With LDA, we obtain for a two-dimensional (2D) nanosheet of trigonal HfSeTe (P3m1, #156) (1L) a work function of 5.0 eV.

Calculations on monoclinic Ni$_{3}$Al$_{4}$ (C2/m, #12) with AM05 (remark: doubtful: it includes the strain energy of another functional's geometry) yield an energy of formation of -0.4 eV per atom.

With LDA, we obtain for monoclinic Co$_{3}$Ni$_{3}$Sn$_{4}$Te$_{3}$S (Cm, #8) a calculated band gap of 0.0 eV.

Calculations on a neutral interstitial nitrogen atom (N$_{i}$) in cubic Cs$_{2}$CuF$_{6}$ (Fm$\bar{3}$m, #225) (36-atom supercell) with PBEsol yield a largest shift of a host atom of 1.012 Å.

Calculations on A15 Nb3Ga (Pm-3n) with rev-vdW-DF2 yield a density of states within about 0.4 eV of the Fermi level of 1.267 states/eV per atom.

Calculations on the monoclinic SnPb$_{2}$Mg$_{3}$Se$_{6}$(0 1 0) surface (C2/m, #12) (film thickness 18.5 Å) with r2SCAN yield an electron affinity of 3.4 eV.

Experiment gives HgTe (F-43m) an electron affinity of 5.5 eV. With PBE, we obtain for the wurtzite HgTe(10$\bar{1}$0) surface (film thickness 8.0 Å) an electron affinity of 4.3 eV.

With PET-OMat-S+D3(BJ) (machine-learned potential), we obtain for Bi2Sb2SeTe5 (Pm) an energy of formation of -0.2 eV per atom.

Calculations on cubic ordered Zn$_{0.25}$Cd$_{0.75}$Te (P$\bar{4}$3m, #215) with PET-OMat-S (machine-learned potential) yield a bulk modulus of 36 GPa.

With PBE+D3(BJ), we obtain for a neutral tungsten-site vacancy (V$_{W}$) in hexagonal TaWS$_{4}$ (P$\bar{6}$m2, #187) (24-site supercell, all Δμ = 0 relative to the elemental phases) a defect formation energy of 6.3 eV.

Calculations on a neutral Ge-on-Si antisite in Ru4Ge3Si (R3) (32-atom cell, from the pure elements) with r2SCAN yield a defect formation energy of 0.7 eV.

With vdW-DF, we obtain for La substituting for Sr in BaSrGa3Al (P3m1) (1 in 4) a density of states within about 0.4 eV of the Fermi level of 0.559 states/eV per atom.